DFT results

indium gallium sulfide (InGaS3) [P3m1]
functional: r2SCAN+rVV10
hole effective mass in the heaviest direction: 13.67 mₑ
splitting between the top two valence bands at the VBM: 0.25 eV
minimum interband spacing to the next-higher band over near-edge electron states: 2.05 eV
closest approach in energy of the top valence band to the next lower band around the VBM: 0.00 eV
energy of the lowest opposite-spin conduction state above the conduction band minimum: 0.00 eV
depth of the highest opposite-spin valence state below the valence band maximum: 0.00 eV

lithium magnesium tantalum oxide (LiMg2Ta3O10) [Amm2]
functional: a calculation of effective masses (r2SCAN on HSE06's structure, without spin-orbit coupling)
hole effective mass in the heaviest direction: 5.21 mₑ
splitting between the top two valence bands at the VBM: 0.55 eV
minimum interband spacing to the next-higher band over near-edge electron states: 0.52 eV
closest approach in energy of the top valence band to the next lower band around the VBM: 0.09 eV

cadmium indium gallium telluride (CdInGaTe4) [I-4]
functional: r2SCAN+rVV10
hole effective mass in the heaviest direction: 0.58 mₑ
splitting between the top two valence bands at the VBM: 0.00 eV
minimum interband spacing to the next-higher band over near-edge electron states: 1.18 eV
closest approach in energy of the top valence band to the next lower band around the VBM: 0.00 eV
energy of the lowest opposite-spin conduction state above the conduction band minimum: 0.00 eV
depth of the highest opposite-spin valence state below the valence band maximum: 0.00 eV

yttrium indium sulfide (YInS3) [R3m]
functional: r2SCAN+rVV10
hole effective mass in the heaviest direction: 1.70 mₑ
splitting between the top two valence bands at the VBM: 0.00 eV
minimum interband spacing to the next-higher band over near-edge electron states: 2.60 eV
closest approach in energy of the top valence band to the next lower band around the VBM: 0.00 eV
energy of the lowest opposite-spin conduction state above the conduction band minimum: 0.00 eV
depth of the highest opposite-spin valence state below the valence band maximum: 0.00 eV

thallium rhenium oxide (Tl3ReO5) [I4mm]
functional: DFT-r2SCAN
hole effective mass in the heaviest direction: 3.04 mₑ
splitting between the top two valence bands at the VBM: 0.34 eV
minimum interband spacing to the next-higher band over near-edge electron states: 0.79 eV
closest approach in energy of the top valence band to the next lower band around the VBM: 0.13 eV
energy of the lowest opposite-spin conduction state above the conduction band minimum: 0.00 eV
depth of the highest opposite-spin valence state below the valence band maximum: 0.00 eV

lithium beryllium scandium nitride (LiBeScN2) [P3m1]
functional: DFT-r2SCAN
hole effective mass in the heaviest direction: 1.11 mₑ
splitting between the top two valence bands at the VBM: 0.00 eV
minimum interband spacing to the next-higher band over near-edge electron states: 2.77 eV
closest approach in energy of the top valence band to the next lower band around the VBM: 0.00 eV

O23Si12 [P1]
functional: DFT-r2SCAN
remark: or more
hole effective mass in the heaviest direction: 50 mₑ

sodium tin arsenide (NaSnAs) [P6_3mc]
functional: r2SCAN+rVV10
hole effective mass in the heaviest direction: 2.62 mₑ
splitting between the top two valence bands at the VBM: 1.16 eV
minimum interband spacing to the next-higher band over near-edge electron states: 0.88 eV
closest approach in energy of the top valence band to the next lower band around the VBM: 0.23 eV
p-type Nv*K*: 19.8

indium monochloride [P4/nmm]
functional: r2SCAN+rVV10
hole effective mass in the heaviest direction: 1.46 mₑ
splitting between the top two valence bands at the VBM: 0.61 eV
minimum interband spacing to the next-higher band over near-edge electron states: 0.43 eV
closest approach in energy of the top valence band to the next lower band around the VBM: 0.39 eV
mean in-plane effective mass of holes mh*: 0.66 mₑ

MnGe3Te4 [Pm]
functional: r2SCAN+rVV10
hole effective mass in the heaviest direction: 0.36 mₑ
splitting between the top two valence bands at the VBM: 0.33 eV
minimum interband spacing to the next-higher band over near-edge electron states: 0.04 eV
closest approach in energy of the top valence band to the next lower band around the VBM: 0.22 eV

RbCd2SbBr2 [P-4m2]
functional: r2SCAN+rVV10
remark: or more
hole effective mass in the heaviest direction: 50 mₑ

AsCaPZn2 [P3m1]
functional: DFT-r2SCAN
hole effective mass in the heaviest direction: 0.66 mₑ
splitting between the top two valence bands at the VBM: 0.00 eV
minimum interband spacing to the next-higher band over near-edge electron states: 0.80 eV
closest approach in energy of the top valence band to the next lower band around the VBM: 0.00 eV
max(⟨me*⟩, ⟨mh*⟩): 0.34 mₑ

thallium manganese thorium selenide (Tl2Mn2ThSe5) [C2/m]
functional: DFT-r2SCAN
hole effective mass in the heaviest direction: 2.24 mₑ
hole density-of-states effective mass: 0.82 mₑ
splitting between the top two valence bands at the VBM: 0.41 eV
closest approach in energy of the top valence band to the next lower band around the VBM: 0.32 eV

Ba2O6TeZn [R-3m]
functional: DFT-r2SCAN
hole effective mass in the heaviest direction: 3.04 mₑ
splitting between the top two valence bands at the VBM: 0.36 eV
minimum interband spacing to the next-higher band over near-edge electron states: 1.72 eV
closest approach in energy of the top valence band to the next lower band around the VBM: 0.00 eV
energy of the lowest opposite-spin conduction state above the conduction band minimum: 0.00 eV
depth of the highest opposite-spin valence state below the valence band maximum: 0.00 eV

normal spinel magnesium orthostannate [Fd-3m]
functional: DFT-r2SCAN
hole effective mass in the heaviest direction: 2.37 mₑ
splitting between the top two valence bands at the VBM: 0.00 eV
minimum interband spacing to the next-higher band over near-edge electron states: 2.06 eV
closest approach in energy of the top valence band to the next lower band around the VBM: 0.00 eV

niobium oxydiiodide [C2]
functional: DFT-r2SCAN
hole effective mass in the heaviest direction: 26.82 mₑ
splitting between the top two valence bands at the VBM: 0.45 eV
minimum interband spacing to the next-higher band over near-edge electron states: 0.22 eV
closest approach in energy of the top valence band to the next lower band around the VBM: 0.06 eV
average in-plane electron effective mass (r2SCAN): 0.50 mₑ